Calculated properties

At the r²SCAN level, Cu3TaS3Se [R3m] shows a formation energy of -0.71 eV/atom.
At the PBEsol level, AlPSSe3 [P1, triclinic] shows a formation energy of -0.41 eV/atom.